Task: estimate the r²SCAN+rVV10 result for SmAsTe(210) in Pnma.
Answer: surface formation energy 0.93 J m-2

Task: estimate the HSE06 result for CaZrGeO5 in P-1.
Answer: computed minimum vertical gap between the valence and conduction bands 5.68 eV and computed band gap with SOC 5.67 eV

Task: estimate the BSE on r²SCAN result for Cu2MgSiSe2S2 in Pmn21 (element: S).
Answer: E_CBM − E_peak for the first S K-edge XANES peak (BSE) -0.8 eV and X-ray linear dichroism (XLD) at the sulfur K edge 0.15 Mb

Task: estimate the HSE06 result for LaSnO in P4/nmm.
Answer: computed band gap 0.00 eV

Task: estimate the r²SCAN+rVV10 result for Sc3Te2Se2 in C2/m.
Answer: magnetic moment 0.00 μB per atom

Q: What does HSE06 give for Sr2Ge3O8 in C2/m?
A: The cell volume per atom is 12.6 Å³ per atom.

Q: What does r2SCAN give for BiScTeO6 in P-31c?
A: The κL along the highest-κ direction at 300 K (r2SCAN, BTE) is 3.71 W/m-K.

Q: What does r²SCAN+rVV10 give for Pd5SnSe2 in I4/mmm?
A: The CIELAB a* − b* is 1.6.

Q: What does anisotropic Eliashberg theory in PBEsol give for YPt7Ge2 in I4/mmm?
A: The Tc (aniso. Eliashberg) is 0.0 K.

Task: estimate the HSEsol result for CuAu-I Ga0.5Al0.5As (remark: without LO-TO splitting).
Answer: maximum zone-center phonon frequency (no LO-TO splitting) 382 cm-1

Q: What does r2SCAN give for MgSc2O4(100) in Cmce?
A: The ionisation energy is 6.74 eV.

Task: estimate the r2SCAN result for CuScS2 in P3m1.
Answer: bulk modulus B0 91 GPa

Q: What does r2SCAN give for ScOsGe in P-62m?
A: The shear modulus is 100 GPa and the tensile modulus is 253 GPa.

Task: estimate the r²SCAN+rVV10 result for PrCrSe3 in Pnma (remark: 4f moments left out).
Answer: magnetic moment 0.00 μB per atom

Q: What does r²SCAN+rVV10 give for In2AsP in P-4m2?
A: The magnetic moment is 0.00 μB per atom.

Q: What does the Bethe-Salpeter equation (on r²SCAN's bands) give for Sm2O2Se in P-3m1?
A: The S1 exciton binding energy (BSE) is 0.231 eV and the energy difference ΔE between the first non-dark singlet state and the lowest singlet state is 0.000 meV.

Q: What does Boltzmann equation in r²SCAN give for olivine iron silicon sulfide?
A: The fraction of the phonon thermal conductivity carried by interband tunneling at 300 K (r2SCAN BTE) is 9.82 % and the average frequency-normalised phonon linewidth at 300 K (Boltzmann transport, r2SCAN) is 2.30 %.

Q: What does r2SCAN give for Pr2Rh2Cu(021) in Cmce?
A: The E_vac − EF is 2.49 eV.

Q: What does r2SCAN give for ZrGeTe3 in Pnma?
A: The shear modulus is 10 GPa and the tensile modulus is 25 GPa.

Task: estimate the r2SCAN result for Ca2Al3Sn in Cm.
Answer: shear modulus 29 GPa and tensile modulus 73 GPa

Task: estimate the r²SCAN+rVV10 result for Cd4BeS5 in I-4.
Answer: magnetic moment 0.00 μB per atom

Task: estimate the r2SCAN result for Sr3CaHf4O12 in Pm.
Answer: r2SCAN-BTE κl ∥ a at 300 K 4.01 W/m-K, κL along b at 300 K (r2SCAN, phonon BTE) 3.83 W/m-K, c-axis lattice thermal conductivity at 300 K from the Boltzmann transport equation with r2SCAN 3.81 W/m-K, MFP below which phonons contribute 50% of κ_lat at 300 K (r²SCAN, BTE) 28.1 nm, r2SCAN-BTE orientationally averaged lattice thermal conductivity at 300 K in the isotopically pure limit 3.89 W/m-K and four-phonon scattering rate of heat-carrying phonons normalized to their total rate at 300 K (Boltzmann equation, r2SCAN functional) 9.6 %

Q: What does r²SCAN+rVV10 give for Ga4Se3S in P21/m (temperature: 300)?
A: The κL along the highest-κ direction at 300 K (r2SCAN, BTE) is 22.49 W/m-K, the r2SCAN-BTE orientationally averaged lattice thermal conductivity at 300 K in the isotopically pure limit is 15.70 W/m-K, the four-phonon scattering rate of heat-carrying phonons normalized to their total rate at 300 K (Boltzmann equation, r2SCAN functional) is 9.0 %, the MFP below which phonons contribute 50% of κ_lat at 300 K (r²SCAN, BTE) is 133.7 nm, the r2SCAN-BTE κl ∥ a at 300 K is 21.11 W/m-K and the κL along b at 300 K (r2SCAN, phonon BTE) is 22.49 W/m-K.

Q: What does r2SCAN give for Lu3BO6(021) in Cmc21 (remark: may be polar)?
A: The surface formation energy is 1.60 J m-2.

Q: What does PBE0 give for magnesium hafnate in R3c?
A: The magnetic moment is 0.00 μB per atom.

Q: What does r²SCAN+rVV10 give for Ta3VS6 in P6322?
A: The computed band gap is 0.00 eV.
In experiments on it, the band gap is 0 eV (metallic, no gap).

Task: estimate the r2SCAN result for LaAu in Pnma.
Answer: computed band gap 0.00 eV

Task: estimate the Boltzmann equation in r²SCAN+rVV10 result for ZrTe4 in P4/mcc.
Answer: fraction of the phonon thermal conductivity carried by interband tunneling at 300 K (r2SCAN BTE) 1.67 % and average frequency-normalised phonon linewidth at 300 K (Boltzmann transport, r2SCAN) 1.31 %

Task: estimate the HSE06 result for KY2CuS4 in Cmcm.
Answer: computed minimum vertical gap between the valence and conduction bands 2.13 eV, volumetric mass density 3.71 g/cc and energy relative to the most stable decomposition products -15 meV atom⁻¹

Task: estimate the r2SCAN result for GdZnAsO in P4/nmm.
Answer: MFP below which phonons contribute 50% of κ_lat at 300 K (r²SCAN, BTE) 20.1 nm and four-phonon scattering rate of heat-carrying phonons normalized to their total rate at 300 K (Boltzmann equation, r2SCAN functional) 8.0 %

Q: What does r²SCAN with the gap of HSE06, with independent particles give for CaLa2O4 in Cmce?
A: The extinction coefficient k of the film at 193 nm is 0.59 and the n (film, λ = 193 nm) is 2.86.

Q: What does HSE06 give for Y3InO6 in R-3 (remark: with a line 98% as strong at 328 cm⁻¹)?
A: The wavenumber of the strongest Raman band above 50 cm⁻¹ at the HSE06 level is 436 cm-1.